{"compound": "orthorhombic GeSi2O6", "space_group": "No. 21", "system": "under 3 GPa pressure", "method": "PET-MAD-S 1.6 (machine-learned potential)", "volume [Å³ per atom]": 14.2}
{"compound": "GeSiO4", "space_group": "P21212", "system": "-1.2% biaxial strain in the (100) plane", "method": "rigid-ion Morse (force field)", "volume [Å³ per atom]": 8.7}